crystal	system	theory	remark	isotropic ¹H hyperfine coupling [MHz]	principal ¹H hyperfine value (smallest in size) [MHz]	principal ¹H hyperfine value (middle in size) [MHz]	principal ¹H hyperfine value (largest in size) [MHz]
amorphous In-Ga mixed oxide with a molar In-to-Ga ratio of 2:1	H atom (neighbours Ga at 1.60 Å (which has 3 O), Ga at 2.05 Å (4 O); nearest O at 2.52 and 2.68 Å) at an O vacancy holding one H (charge 0; as H on metal; the missing O was bonded to 2 In and 2 Ga; nearest metals Ga at 1.9 Å, Ga at 2.1 Å, In at 2.2 Å, In at 2.6 Å and Ga at 3.4 Å)	DFT-r2SCAN	not checked against measurements; a learned potential made the glass; the structure isn't a minimum in HSE06; it may ionize in a larger cell; this form is never the stable one in HSE06	32.9	26.0	26.8	45.7
amorphous In-Zn mixed oxide with a molar In-to-Zn ratio of 1:5	H atom (neighbours In at 1.81 Å (which has 4 O), In at 1.92 Å (5 O); nearest O at 2.75 and 2.85 Å) at an O vacancy holding one H (charge 0; as H on metal; the missing O was bonded to 3 In; nearest metals In at 2.1 Å, In at 2.2 Å, In at 2.8 Å, In at 3.5 Å and Zn at 3.6 Å)	LAK on r2SCAN geometries	not checked against measurements; a learned potential made the glass; it may ionize in a larger cell; this form is never the stable one in HSE06	48.4	45.4	46.3	53.5
amorphous Ga-Zn mixed oxide with a molar Ga-to-Zn ratio of 1:1	H atom (neighbours Zn at 1.67 Å (which has 3 O), Zn at 1.82 Å (3 O); nearest O at 2.52 and 2.82 Å) at an O vacancy holding one H (charge 0; as H on metal; the missing O was bonded to 1 Ga and 3 Zn; nearest metals Zn at 1.8 Å, Zn at 1.9 Å, Ga at 1.9 Å, Ga at 2.9 Å and Zn at 3.0 Å)	LAK on r2SCAN geometries	not checked against measurements; a learned potential made the glass; it may ionize in a larger cell; this form is never the stable one in HSE06	165	160	162	173
non-crystalline Ga₂O₃	H atom (neighbours Ga at 1.56 Å (which has 3 O); nearest O at 2.41 and 2.62 Å) at an O vacancy holding one H (charge 0; as H on metal; the missing O was bonded to 3 Ga; nearest metals Ga at 1.8 Å, Ga at 2.3 Å, Ga at 2.8 Å, Ga at 3.1 Å and Ga at 3.6 Å)	DFT-r2SCAN	not checked against measurements; a learned potential made the glass; this form is never the stable one in HSE06	4.7	3.7	3.8	6.5
amorphous In-Ga-Zn oxide (In:Ga:Zn = 4:2:3)	H atom (neighbours Zn at 1.57 Å (which has 3 O), In at 2.16 Å (5 O); nearest O at 2.81 and 2.98 Å) at an O vacancy holding one H (charge 0; as H on metal; the missing O was bonded to 3 In and 1 Zn; nearest metals In at 1.9 Å, In at 2.4 Å, Zn at 2.5 Å, In at 2.6 Å and Zn at 3.6 Å)	DFT-r2SCAN	not checked against measurements; a learned potential made the glass; it may ionize in a larger cell; this form is never the stable one in HSE06	94	89.0	90.0	101
amorphous InGaZnO4	H atom (neighbours Zn at 1.72 Å (which has 3 O), In at 1.99 Å (5 O); nearest O at 2.60 and 2.85 Å) at an O vacancy holding one H (charge 0; as H on metal; the missing O was bonded to 3 In and 1 Zn; nearest metals Zn at 1.8 Å, In at 2.2 Å, In at 2.4 Å, In at 2.4 Å and Ga at 3.7 Å)	DFT-r2SCAN	not checked against measurements; a learned potential made the glass; it may ionize in a larger cell; this form is never the stable one in HSE06	96	91.0	92.0	107